First-principles data

## Tl2Re3S6 [C2/c]
G0W0@r2SCAN (with r2SCAN's spin-orbit coupling added) results
computed least direct gap by G0W0 with spin-orbit coupling: 2.02 eV
computed excess of the least direct gap over the band gap by G0W0 with spin-orbit coupling: 0.13 eV

## Mg2CdZn2Se5 [Imm2]
G0W0@r2SCAN (with r2SCAN's spin-orbit coupling added) results
computed least direct gap by G0W0 with spin-orbit coupling: 2.83 eV
computed excess of the least direct gap over the band gap by G0W0 with spin-orbit coupling: 0.00 eV

## CaZrB2O6 [R-3]
G0W0@r2SCAN (with r2SCAN's spin-orbit coupling added) results
computed least direct gap by G0W0 with spin-orbit coupling: 7.48 eV
computed excess of the least direct gap over the band gap by G0W0 with spin-orbit coupling: 0.00 eV

## AlZnAsSe [R3m]
G0W0@r2SCAN (with r2SCAN's spin-orbit coupling added) results
computed least direct gap by G0W0 with spin-orbit coupling: 2.67 eV
computed excess of the least direct gap over the band gap by G0W0 with spin-orbit coupling: 0.00 eV

## Ba5Sb2O2 [Ima2]
G0W0@r2SCAN (with r2SCAN's spin-orbit coupling added) results
computed least direct gap by G0W0 with spin-orbit coupling: 1.95 eV
computed excess of the least direct gap over the band gap by G0W0 with spin-orbit coupling: 0.07 eV

## Ti3Ca2O8 [C2/m]
G0W0@r2SCAN results
computed least direct gap by G0W0 with spin-orbit coupling: 5.15 eV
computed excess of the least direct gap over the band gap by G0W0 with spin-orbit coupling: 0.18 eV

## As2Te2Se [R-3m]
G0W0@r2SCAN (with r2SCAN's spin-orbit coupling added) results
computed least direct gap by G0W0 with spin-orbit coupling: 0.60 eV
computed excess of the least direct gap over the band gap by G0W0 with spin-orbit coupling: 0.07 eV

## cubic CaF2
G0W0@r2SCAN results
computed least direct gap by G0W0 with spin-orbit coupling: 11.92 eV
computed excess of the least direct gap over the band gap by G0W0 with spin-orbit coupling: 0.29 eV

## cubic perovskite SrSiO3
G0W0@r2SCAN (with r2SCAN's spin-orbit coupling added) results
computed least direct gap by G0W0 with spin-orbit coupling: 6.58 eV
computed excess of the least direct gap over the band gap by G0W0 with spin-orbit coupling: 0.72 eV

## Zn3Rb2SiP4 [C222]
G0W0@r2SCAN (with r2SCAN's spin-orbit coupling added) results
computed least direct gap by G0W0 with spin-orbit coupling: 1.68 eV
computed excess of the least direct gap over the band gap by G0W0 with spin-orbit coupling: 0.00 eV

## GaAgGeSe4 [I-4]
G0W0@r2SCAN (with r2SCAN's spin-orbit coupling added) results
computed least direct gap by G0W0 with spin-orbit coupling: 2.30 eV
computed excess of the least direct gap over the band gap by G0W0 with spin-orbit coupling: 0.00 eV

## Ruddlesden–Popper Ti3Sr4O10
G0W0@r2SCAN (with r2SCAN's spin-orbit coupling added) results
computed least direct gap by G0W0 with spin-orbit coupling: 4.09 eV
computed excess of the least direct gap over the band gap by G0W0 with spin-orbit coupling: 0.38 eV

## La2(CN2)NCl [Cmmm]
G0W0@r2SCAN (with r2SCAN's spin-orbit coupling added) results
computed least direct gap by G0W0 with spin-orbit coupling: 3.76 eV
computed excess of the least direct gap over the band gap by G0W0 with spin-orbit coupling: 0.76 eV

## ZnMg2As2 [P3m1]
G0W0@r2SCAN (with r2SCAN's spin-orbit coupling added) results
computed least direct gap by G0W0 with spin-orbit coupling: 1.57 eV
computed excess of the least direct gap over the band gap by G0W0 with spin-orbit coupling: 0.23 eV

## CdMgSeS [Pca2_1]
G0W0@r2SCAN (with r2SCAN's spin-orbit coupling added) results
computed least direct gap by G0W0 with spin-orbit coupling: 3.22 eV
computed excess of the least direct gap over the band gap by G0W0 with spin-orbit coupling: 0.01 eV

## CdMg2S3 [Fdd2]
G0W0@r2SCAN (with r2SCAN's spin-orbit coupling added) results
computed least direct gap by G0W0 with spin-orbit coupling: 4.27 eV
computed excess of the least direct gap over the band gap by G0W0 with spin-orbit coupling: 0.00 eV